Simulation summary

| formula | symmetry | case | functional | remark | surface energy [J/m2] |
|---|---|---|---|---|---|
| Sc-Au-In compound Sc3AuIn2 | No. 123 | (110) face, 9.4 Å thick | r2SCAN | - | 1.09 |
| Ba2CaBiO6 | R-3 | (11-20) surface, 9.2 Å film | HISS | doubtful: it includes the strain energy of another functional's geometry | 0.80 |
| Au-Ag-Al compound AuAg4Al | No. 65 | (010) face, 12.5 Å thick | EAM (force field) | - | 0.87 |
| In2S3 | P21/m | (100) surface, 12.4 Å film | PBEsol | doubtful: the cells may differ in a second way, such as a distortion that only some of them made, so their differences needn't come from the stated change | 0.41 |
| delta-AlLiO2(110) slab | - | 8.2 Å thick | LAK | doubtful: it includes the strain energy of another functional's geometry | 2.17 |
| AlPSZn(11-20) slab | No. 160 | 13.4 Å thick | PET-MAD-S 1.6+D3(BJ) (machine-learned potential) | - | 0.94 |
| Ti-Cu compound Ti3Cu2 | No. 139 | (110) face, 4.3 Å thick | r2SCAN | - | 1.80 |
| Br2Cl4PtTl2(101) slab | No. 139 | 22.8 Å thick | PET-MAD-S 1.6 (machine-learned potential) | - | 0.09 |
| strontium nickel fluoride SrNiF6 | No. 166 | (11-20) face, 3.6 Å thick | PET-OMAD-S (machine-learned potential) | - | 0.23 |
| iridium nickel germanide IrNiGe2 | No. 26 | (110) face, 9.1 Å thick | PET-OMat-S (machine-learned potential) | - | 1.17 |
| SrSnS3 | R-3 | (11-20) surface, 13.6 Å film | MACE-MPA-0+D3(BJ) (machine-learned potential) | - | 0.46 |
| Ta3Al | Cmcm | (010) surface, 4.7 Å film | HISS+SOC | doubtful: it includes the strain energy of another functional's geometry | 2.72 |
| orthorhombic NiGe | Pnma | (110) surface, 8.7 Å film | optB86b-vdW | doubtful: it includes the strain energy of another functional's geometry | 1.87 |
| NbPd2 | Immm | (010) surface, 5.9 Å film | BLYP | doubtful: it includes the strain energy of another functional's geometry | 1.80 |
| NbRh2Al3 | P4/mmm | (110) surface, 6.2 Å film | r2SCAN+SOC | - | 2.08 |
| InGa4As5 | Cm | (010) surface, 8.1 Å film | PBEsol | - | 0.63 |
| AsB2InP2(11-20) slab | No. 156 | 3.5 Å thick | HSE06 | doubtful: it includes the strain energy of another functional's geometry | 0.36 |
| SbSc2Se(100) slab | No. 62 | 13.5 Å thick | PBEsol | - | 1.30 |
| OS2Y2(001) slab | No. 14 | 10.1 Å thick | SevenNet-0 (machine-learned potential) | - | 0.75 |
| cadmium gallium hafnium oxide CdGa2HfO6 | No. 164 | (11-20) face, 6.8 Å thick | HISS | doubtful: it includes the strain energy of another functional's geometry | 0.91 |
| Ag-In-Sn compound AgInSn2 | No. 123 | (110) face, 4.7 Å thick | r2SCAN | - | 0.45 |
| AsS2Y3(11-20) slab | No. 164 | 7.9 Å thick | HSE12 | doubtful: it includes the strain energy of another functional's geometry | 1.22 |
| strontium gold arsenide SrAuAs | No. 187 | (11-20) face, 6.6 Å thick | r2SCAN | - | 0.81 |
| barium calcium antimonide BaCaSb | No. 129 | (100) face, 12.3 Å thick | HSE06 | doubtful: it includes the strain energy of another functional's geometry | 0.37 |